Simulation summary

Task: estimate the ωB97X-D3(BJ) result for the gas-phase encounter complex of MoOF4 and C6H5OH leading to MoO(OC6H5)F3 and HF (singlet; second reactant: a molecular model of a phenolic hydroxyl; surface modeled: an oxidised carbon mask, or a resist).
Answer: S_rel (298 K, 1 bar, separated reactants as zero) -156.5 J/(mol K) and q_Hirshfeld (first reactant fragment) -0.15 e